First-principles data

[PBEsol] Y2TaNbO8 in P-1, superlattice period 2 + 2: calculated density = 6.652 g cm⁻³, mean nearest-neighbour distance = 1.971 Å, a = 5.099 Å, lattice parameter b = 5.406 Å, lattice constant c = 10.57 Å, average nearest-neighbor distance around Ta (CN = 6) = 2.018 Å
[PBE] face-centered cubic Co: calculated density = 8.990 g cm⁻³, mean nearest-neighbour distance = 2.488 Å, a = 3.518 Å, average nearest-neighbor distance around Co (CN = 12) = 2.488 Å [observed: density 8.7 g/cm³ (β, 293 K), a = 3.544 Å (αCo (fcc))]